Calculated properties

[a mean-field microkinetic model on RPBE//rev-vdW-DF2 (worse than guessing on published processes)] thermal ALD of Ir on Ir(211) using CpIr(C2H4)2 and H2O, doses: 10 Pa for 2 s then 100 Pa for 10 s, with 5 s purges (remark: this model missed its lab check; every site acts as a step edge in the model; the precursor already loosens a ligand as it lands; the model has no sink for the precursor's carbon, so any that stays limits growth; no growth of Ir, with solid C favoured; that may be false, as this functional puts deposition too far uphill; not yet steady): net Ir growth per cycle (100 °C) = 0.0063 atoms/nm², net Ir growth per cycle (200 °C) = 0.00 atoms/nm²